DFT results

We ran HSE on Ti4Ru5Al [P4/mmm] and found that its calculated electronic band gap is 0.0 eV.

When Sn₂HfS₃Se₃ [R3, no. 146] is calculated with HSEsol, the calculated electronic band gap is 1.1 eV.

When a (10-10) film of Ba2LaAg6 (about 7 Å thick ({11-20} on the underlying hexagonal axes), with Cd for the outermost Ag) is calculated with HISS, the calculated electronic band gap is 0.0 eV.

When the (010) surface of In5AsSb4 [Cm] (4.6 Å film) is calculated with GGA-PBEsol, the calculated electronic band gap is 1.1 eV.

When Fe4Si3Ge [Im-3m] is calculated with HSE, the calculated electronic band gap is 0.0 eV.

When a (110)-oriented film of Pd₂Cr₃ (~8 Å thick, outermost Cr replaced by V) is calculated with GGA-PBEsol, the calculated electronic band gap is 0.0 eV.

When Ti₆CBi₂ [I4/mmm, no. 139] is calculated with SOGGA, the calculated electronic band gap is 0.0 eV.

When a (010) slab of CuSc₃ [Pnma, no. 62] (4.3 Å slab) is calculated with r2SCAN+D3(BJ)-ATM, the calculated electronic band gap is 0.0 eV.